Simulation summary

## SrHfPt (space group P4/nmm, No. 129), (100) surface plane, 4.7 Å slab
MS0 results
remark: doubtful: it includes the strain energy of another functional's geometry
γ_surf: 0.99 J m-2

## Yb₂SnGe₂ (space group P4/mbm, No. 127)
HISS results
electronic density of states near the Fermi level (within about 0.4 eV): 0.313 states/eV per atom

## hexagonal TiB₂, N(B), 1 of 16 replaced
rev-vdW-DF2 results
remark: doubtful: it includes the strain energy of another functional's geometry
substitution energy E_sub: 2.68 eV

## FeIr₃ (space group P4/mmm, No. 123), W(Fe), 1 of 8 replaced
GGA-PBEsol results
electronic density of states near the Fermi level (within about 0.4 eV): 1.006 states/eV per atom
spin polarization around the Fermi energy: 2.09 %
net μ_spin per cell: 2.641 μ_B
max. atomic spin moment ms: 2.541 μ_B

## Ga6AlN7 (space group R3m), Ge substituting for Ga (site 5 of 6), 5.56% Ge
HSE results
calculated largest gap near EF: 2.568 eV
calculated HOMO-LUMO energy gap ΔEHL: 0.000 eV

## NaLiTe (space group Pnma, No. 62), (010) surface plane, 9.1 Å slab
MACE-MPA-0 (machine-learned potential) results
γ_surf: 0.40 J m-2

## Ti₂Ta₂Pt₄Al₃Cu₅ (space group Fmm2, No. 42)
r²SCAN results
crystal density: 11.76 g cm⁻³
avg. NN distance rNN: 2.581 Å
lattice parameter a: 7.854 Å
length of lattice vector b: 7.973 Å
unit cell dimension c: 14.77 Å
average distance d_avg from Al to the 12 nearest atoms: 2.733 Å

## AsSeCl (space group C2/m, No. 12), 2D sheet, 2-layer stack
LDA results
VBM depth below vacuum: 6.16 eV

## RbO₃ (space group P2₁/c, No. 14), (001) surface plane, 7.4 Å slab
r²SCAN results
calculated lowest direct band-gap energy E_dir: 0.810 eV

## Zr3PdAu2Zn3 (space group P-62m)
GGA-PBEsol results
elastic stiffness coefficient c33: 124.5 GPa
elastic stiffness coefficient c44: 66.36 GPa
νH: 0.353
longitudinal sound velocity vl (polycrystalline): 4.304 km s⁻¹
transverse elastic wave velocity in the polycrystal: 2.050 km s⁻¹
Debye temperature from elastic constants: 265.6 K

## AgCd₂AlO₄ (space group I4̄2m, No. 121), Zn(Cd), 1 of 8 replaced
vdW-DF-cx results
remark: doubtful: it includes the strain energy of another functional's geometry
substitution energy E_sub: -0.96 eV

## PdCoGe (space group P-62m), neutral Ge vacancy (next to 3 Co, 2 Ge and 6 Pd), 27-atom cell, from the pure elements
r²SCAN results
remark: not the ground state
formation enthalpy: 0.69 eV

## ordered W₀.₆Mo₀.₄ (space group Fmmm, No. 69)
LDA results
remark: doubtful: it includes the strain energy of another functional's geometry
formation energy per atom: 0.02 eV/atom

## rhombohedral BaTiO₃, Cd(Ti), 1 of 7 replaced
WC results
net μ_spin per cell: 1.995 μ_B
max. atomic spin moment ms: 0.138 μ_B

## FeAs₂O (space group Pmc2₁, No. 26), neutral v(As) (4-fold site), cell size N_atoms = 32
r2SCAN+rVV10 results
average outward breathing displacement of the defect's nearest neighbours: 0.344 Å
maximum displacement of a host atom from its unrelaxed position: 0.858 Å

## Hf₁₀Ge₇ (space group P3̄1m, No. 162)
HSE12s results
electronic density of states near the Fermi level (within about 0.4 eV): 0.436 states/eV per atom

## HoTlS2 (space group R-3m)
GGA-PBEsol results
remark: not the ground state
electronic density of states near the Fermi level (within about 0.2 eV): 1.403 states/eV per atom
mean magnitude of the group velocity on the Fermi surface: 0.357 10⁵ m/s
spin polarization around the Fermi energy: -95.88 %
max. atomic spin moment ms: 3.786 μ_B

## Sr4Ag (space group R-3m), Au substituting for Ag, 1 in 7
HSE results
substitution energy E_sub: -1.21 eV

## Si6C5Ge (space group Pm)
LDA results
electronic density of states near the Fermi level (within about 0.4 eV): 0.089 states/eV per atom

## IrSn (space group P3̄m1, No. 164), Ti(Sn), 1 of 18 replaced
PET-OMat-S (machine-learned potential) results
substitution energy E_sub: -0.37 eV

## KLiPdCl₆ (space group P312, No. 149), neutral Clᵢ, vs. pure elements, 27 atoms/cell
r²SCAN results
formation enthalpy: 0.80 eV

## 6R-TaS₂, Sn(Ta) (site 2 of 2), 1 of 8 replaced
rVV10 results
substitution energy E_sub: 3.92 eV

## Zr₂Pt₂GaBi (space group I4̄2d, No. 122), (110) surface plane, 11.2 Å slab
PET-OMat-S (machine-learned potential) results
γ_surf: 1.42 J m-2

## Ba3Pd2Zn4 (space group C2/m)
r²SCAN results
lattice parameter a: 12.15 Å
length of lattice vector b: 4.476 Å
unit cell dimension c: 9.142 Å